{"compound": "tetragonal NaYBi6", "space_group": "P4/mmm, no. 123", "method": "DFT-PBE", "density of states within about 0.2 eV of the Fermi level [states/eV per atom]": 0.472}
{"compound": "orthorhombic MoTeO6", "space_group": "Pmn2_1, no. 31", "method": "DFT-PBE", "remark": "doubtful: it includes the strain energy of another functional's geometry", "energy of formation [eV/atom]": -0.9}